Q: What does PBE0 give for Cu₂ZnSiS₄ (CZSiS) (Pmn2₁)?
A: The PBE0 band gap is 3.41 eV.
Measurements on Cu2ZnSiS4 (Pmn21) find a band gap of 3.04 eV (orthorhombic, wurtzite-derived).

Task: estimate the DD-r2SCANH with spin-orbit coupling result for KSnBr₅ (R32).
Answer: smallest vertical gap relative to the band gap Eg, both from DD-r2SCANH 0.10 eV